DFT-r2SCAN predicts that the (210) Sr₆HfO₈ surface in Fm3̄m (outermost layer O, subsurface Sr₂HfO₂, from the bulk band edges) has an ionisation energy of 4.90 eV.
DFT-r2SCAN gives the (100) CuAs₂O₆ surface in C2/c (outermost layer half a layer of Cu, subsurface O, from the bulk band edges) an ionisation energy of 6.31 eV.
DFT-HSE06 predicts that the (010) surface of Al2SnS4 in Cccm (ending in half a plane of Sn over S, from the bulk band edges) has an ionisation energy of 5.75 eV.
r2SCAN+U predicts that the (110) alpha-ferrous sulphate surface (outermost layer half a layer of Fe, subsurface O, from the bulk band edges) has an ionisation energy of 5.93 eV.
DFT-HSE06 gives the (210) surface of rock-salt NaBr in Fm-3m (ending in half a plane of NaBr over NaBr, from the bulk band edges) an ionisation energy of 7.10 eV.
DFT-HSE06 gives the (001) surface of monoclinic GaAlO3 in C2/m (ending in O over Al, from the bulk band edges) an ionisation energy of 9.29 eV.
DFT-HSE06 predicts that the (312) Ta₄Rh₅Sb₅ surface in I4̄ (outermost layer Ta₂RhSb₃ (out of Ta₄Rh₃Sb₄), subsurface Rh (out of RhSb) and Rh, from the bulk band edges) has an ionisation energy of 5.11 eV.
DFT-HSE06 predicts that the (100) KNOF₂ surface in Pnma (outermost layer N, subsurface O, from the bulk band edges) has an ionisation energy of 7.45 eV.
DFT-r2SCAN gives the (101) surface plane of lanthanum oxytelluride (La₂O₂Te) in I4/mmm (outermost layer La, subsurface O, from the bulk band edges) an ionisation energy of 2.87 eV.
DFT-HSE06 gives the (010) surface of Bi2W2O9 in Pbcn (ending in 2 O over 4 O, from the bulk band edges) an ionisation energy of 8.07 eV.
r2SCAN+rVV10 gives the (110) La₃Au₃Bi₄ surface in I4̄3d (outermost layer half a layer of Bi, subsurface LaAu, from the bulk band edges) an ionisation energy of 4.51 eV.
DFT-HSE06 gives the (001) surface plane of barite (barium sulphate) (outermost layer O, subsurface O and Ba, from the bulk band edges) an ionisation energy of 8.11 eV.
DFT-r2SCAN gives the (11-20) surface of MgAl10O16 in R3m (ending in half a plane of Al4O8 over MgAl6O8, from the bulk band edges) an ionisation energy of 6.96 eV.
DFT-HSE06 gives the (100) Sr₂LaCu₂GaO₇ surface in Ima2 (outermost layer half a layer of La, subsurface 2 O, from the bulk band edges) (remark: The ionisation energy lies outside the usual range, so it may be wrong) an ionisation energy of 2.04 eV.
DFT-HSE06 predicts that the (001) surface of UO2(SeO3) in P21/m (ending in Se over 2 O, from the bulk band edges) has an ionisation energy of 7.99 eV.
DFT-HSE06 predicts that the (001) Ba₄Cu₂O₇ surface in P2₁/c (outermost layer O, subsurface Ba, O and Cu, from the bulk band edges) has an ionisation energy of 4.87 eV.
r2SCAN+rVV10 gives the (101̄0) Sr₃Mg₂Cu₂Sb₄ surface in P3̄m1 (outermost layer half a layer of Sr, subsurface MgCuSb₂, from the bulk band edges) an ionisation energy of 2.26 eV.
DFT-HSE06 predicts that the (101) stannite-type Cu₂CoSiS₄ surface (outermost layer half a layer of Co, subsurface S, from the bulk band edges) has an ionisation energy of 6.51 eV.
DFT-HSE06 gives the (101) ordered Ba₀.₅Sr₀.₅TiO₃ surface in P4/mmm (outermost layer half a layer of SrO, subsurface TiO₂, from the bulk band edges) an ionisation energy of 6.17 eV.
r2SCAN+rVV10 predicts that the (001) MnF₅ surface in P2₁ (outermost layer half a layer of F, subsurface F, Mn, half a layer of F and F, from the bulk band edges) (remark: The electron affinity lies outside the usual range, so it may be wrong) has an ionisation energy of 9.74 eV.
DFT-r2SCAN predicts that the (110) spinel Cu₂GeO₄ surface (outermost layer half a layer of Cu₂O₄, subsurface Ge, Cu₂O₄, Ge, Cu₂O₄, Ge and Cu₂O₄, from the bulk band edges) has an ionisation energy of 7.37 eV.
DFT-HSE06 predicts that the (001) surface of Ag2HgGeS4 in I-42m (ending in half a plane of Ag over 2 S, from the bulk band edges) has an ionisation energy of 5.66 eV.
DFT-r2SCAN gives the (101̄1) BaGa₄O₇ surface in P6₃/m (outermost layer O, subsurface O and Ga, from the bulk band edges) an ionisation energy of 6.83 eV.
DFT-HSE06 gives the (110) surface of β-Mg2P2O7 in C2/m (ending in 2 O over Mg, from the bulk band edges) an ionisation energy of 8.62 eV.
DFT-HSE06 predicts that the (001) surface plane of zinc diazide (Zn(N₃)₂) in P2₁/c (outermost layer N, subsurface N, N (out of 3 N), N, 2 N (out of 3 N), Zn and N, from the bulk band edges) has an ionisation energy of 7.89 eV.
DFT-HSE06 predicts that the (101) surface plane of holmium vanadate (HoVO₄) in I4₁/amd (outermost layer Ho, subsurface 2 O, from the bulk band edges) (remark: 4f levels left out) has an ionisation energy of 6.82 eV.
r2SCAN+U gives the (100) surface of Fe2TiO5 in Cmcm (ending in Fe2TiO5 over Fe2TiO5, from the bulk band edges) an ionisation energy of 6.37 eV.
DFT-r2SCAN gives the (100) surface of half-Heusler LiCdAs in F-43m (ending in half a plane of LiCd over As, from the bulk band edges) an ionisation energy of 3.53 eV.
DFT-HSE06 predicts that the (221) Ba₃Sc(CO₃)F₇ surface in Cmcm (outermost layer F, subsurface O, from the bulk band edges) has an ionisation energy of 7.79 eV.
DFT-HSE06 gives the (101) surface of La2MgO4 in I4/mmm (ending in MgO over O, from the bulk band edges) an ionisation energy of 5.91 eV.
DFT-r2SCAN gives the (112̄0) surface plane of indium tellurate (In₂TeO₆) in P321 (outermost layer In, subsurface 4 O, from the bulk band edges) an ionisation energy of 6.95 eV.
DFT-HSE06 gives the (001) BiCuO₃ surface in Pnma (outermost layer half a layer of Bi₂Cu₂, subsurface O, 2 O, 2 O, O, Bi₂Cu₂ and O, from the bulk band edges) an ionisation energy of 6.65 eV.